Calculated properties

When In6N4PAs (space group P3m1) (+1% biaxial strain in the (0001) plane) is calculated with DFT-r2SCAN, the unit-cell edge length a is 3.777 Å, the length of lattice vector c is 18.64 Å, the theoretical density is 6.133 g cm⁻³, the mean NN distance is 2.239 Å, the shortest bond length from P to its first coordination sphere is 2.444 Å and the distance from P to its farthest first-shell neighbor is 2.569 Å.
We ran DFT-r2SCAN on Si3Bi4 (space group P-43m) (at 2 GPa) and found that its unit-cell edge length a is 5.944 Å, its theoretical density is 7.276 g cm⁻³, its mean NN distance is 2.697 Å and its mean bond length between the Si site and its 4 nearest neighbours is 2.697 Å.
We ran DFT-r2SCAN on orthorhombic Ta3Co5 (space group Cmmm) (under 16 GPa pressure) and found that its unit-cell edge length a is 6.769 Å, its b lattice parameter is 7.631 Å, its length of lattice vector c is 3.778 Å, its theoretical density is 14.25 g cm⁻³, its mean NN distance is 2.474 Å and its shortest bond length from Ta to its first coordination sphere is 2.434 Å.
We ran DFT-HSE06 on monoclinic In2F3 (space group C2/m) and found that its unit-cell edge length a is 15.68 Å, its b lattice parameter is 4.312 Å, its length of lattice vector c is 6.001 Å, its theoretical density is 5.083 g cm⁻³, its mean NN distance is 2.227 Å and its conventional unit cell angle β is 112.6 deg.
We ran DFT-r2SCAN on rhombohedral ordered Mg0.8Hg0.2S (space group R-3m) and found that its unit-cell edge length a is 3.723 Å, its length of lattice vector c is 45.80 Å, its theoretical density is 4.151 g cm⁻³ and its mean NN distance is 2.621 Å.
When monoclinic Mg3Sc2Co2 (space group C2/m) is calculated with DFT-r2SCAN, the unit-cell edge length a is 9.652 Å, the b lattice parameter is 4.012 Å, the length of lattice vector c is 6.707 Å, the theoretical density is 3.624 g cm⁻³, the mean NN distance is 2.518 Å and the conventional unit cell angle β is 97.98 deg.
We ran DFT-PBEsol on tetragonal Fe4Co2PdNi (space group P4mm) (uniaxial strain ε = -1% along [110]) and found that its unit-cell edge length a is 2.657 Å, its length of lattice vector c is 13.03 Å, its theoretical density is 9.146 g cm⁻³, its mean NN distance is 2.449 Å, its shortest bond length from Co to its first coordination sphere is 2.379 Å and its distance from Co to its farthest first-shell neighbor is 2.953 Å.
When tetragonal ordered Zr0.5Ti0.5O2 (space group I41md) is calculated with DFT-PBEsol, the unit-cell edge length a is 6.684 Å, the length of lattice vector c is 6.193 Å, the theoretical density is 4.875 g cm⁻³, the mean NN distance is 1.965 Å, the shortest bond length from Zr to its first coordination sphere is 2.063 Å and the distance from Zr to its farthest first-shell neighbor is 2.098 Å. Experimentally, Zr0.5Ti0.5O2 (orthorhombic, Pbcn) has a density of 5.15 g/cm³ (theoretical density from unit cell).
When monoclinic ordered GeTe0.5S1.5 (space group C2) (uniaxial strain ε = +1% along [010]) is calculated with DFT-HSE06, the unit-cell edge length a is 10.71 Å, the b lattice parameter is 5.846 Å, the length of lattice vector c is 6.185 Å, the theoretical density is 3.665 g cm⁻³, the mean NN distance is 2.287 Å and the shortest bond length from Ge to its first coordination sphere is 2.230 Å.
When Ta3MoN2 (space group P3m1) (-1.5% biaxial strain in the (0001) plane) is calculated with DFT-r2SCAN, the unit-cell edge length a is 3.022 Å, the length of lattice vector c is 9.821 Å, the theoretical density is 14.25 g cm⁻³, the mean NN distance is 2.154 Å, the shortest bond length from Mo to its first coordination sphere is 2.138 Å and the distance from Mo to its farthest first-shell neighbor is 2.138 Å.
We ran DFT-r2SCAN on V2CrRh5 (space group Amm2) (Amm2 order with 50% unlike pairs) and found that its unit-cell edge length a is 4.270 Å, its b lattice parameter is 5.350 Å, its length of lattice vector c is 9.263 Å, its theoretical density is 10.49 g cm⁻³ and its mean NN distance is 2.604 Å.
We ran DFT-PBEsol on tetragonal neptunium tetrabromide (NpBr4) (space group I41/amd) and found that its unit-cell edge length a is 8.672 Å, its length of lattice vector c is 7.914 Å, its theoretical density is 6.213 g cm⁻³, its mean NN distance is 2.771 Å, its shortest bond length from Np to its first coordination sphere is 2.771 Å and its distance from Np to its farthest first-shell neighbor is 3.008 Å.